According to r2SCAN, the (100) surface of BiF3 [Pnma] (16.3 Å film) has a theoretical direct band gap of 4.841 eV. According to HSE06, Pb substituting for In in AgInTe2 [I-42d] (1 in 8) (remark: doubtful) has a total magnetization of the cell of 0.500 μB and a largest local spin magnetic moment μ_spin of 0.076 μB. At the SevenNet-0+D3(BJ) (machine-learned potential) level, neutral S_Se (site 2 of 8) in TiSn4S2Se8 [P3m1] (relative to the pure elements, supercell of 60 atoms) shows a formation energy of -0.19 eV. At the PBEsol level, neutral Ga_Ag in La2AgGa2 [C2/m] (relative to the pure elements, supercell of 30 atoms) shows a formation energy of -0.63 eV. At the HISS level, the (101) surface plane of AuGaSe2 [I-42m] (10.3 Å thick) (remark: doubtful: it includes the strain energy of another functional's geometry) shows a surface energy of 0.25 J m⁻². According to WC, Ti_V in V2OF4 [P-1] (substituted fraction x = 1/8) has a theoretical largest eigenvalue gap in the neighborhood of the Fermi level of 0.225 eV and a theoretical energy gap between occupied and unoccupied states of 0.225 eV. At the DD-r2SCANH level, P_N (site 1 of 4) in Al2B5N7 [C2] (x_P = 14.3%) shows a theoretical largest eigenvalue gap in the neighborhood of the Fermi level of 4.576 eV and a theoretical energy gap between occupied and unoccupied states of 4.576 eV. At the HSE06 level, a (010)-oriented slab of MgPd3P (around 8 Å in thickness, indices relative to the ordered structure's axes, outermost Mg exchanged for Li) shows a near-Fermi-level density of states (DOS, window half-width ≈ 0.2 eV) of 0.424 states/eV per atom. At the PBEsol level, a neutral Si-on-C antisite in Zr4C2SiSn [P-6m2] (32-atom cell) shows a near-Fermi-level density of states (DOS, window half-width ≈ 0.4 eV) of 0.356 states/eV per atom. At the HSEsol level, the (100) surface plane of Sr2In2O5 [C2/m] (19.2 Å thick) shows an ionisation energy of 4.74 eV. At the r2SCAN+SOC level, Pt3Cu5 [R-3m] shows a near-Fermi-level density of states (DOS, window half-width ≈ 0.4 eV) of 0.496 states/eV per atom. At the r2SCAN+rVV10 level, neutral V_Nb in NbPd6Cu [P4/mmm] (relative to the pure elements, supercell of 32 atoms) shows a formation energy of 3.69 eV. At the PET-OMAD-S (machine-learned potential) level, Cu2Ga4S6IBr [P1] shows an enthalpy of formation of -0.64 eV atom⁻¹. According to HSE06+D3, a freestanding sheet of HfZrS2Se2 [Cm] (3 monolayers) has an average distance from each atom to its closest neighbor of 2.578 angstrom, a thickness between the outermost atoms of 15.55 angstrom and an average interlayer distance d of 6.157 angstrom. According to SevenNet-0 (machine-learned potential), Zn3RuOs2F18 [P3] has an enthalpy of formation of -1.83 eV atom⁻¹. According to HSE06, the (11-20) surface of CoCu6Al [R-3m] (8.0 Å film) has a work function Φ of 4.72 eV.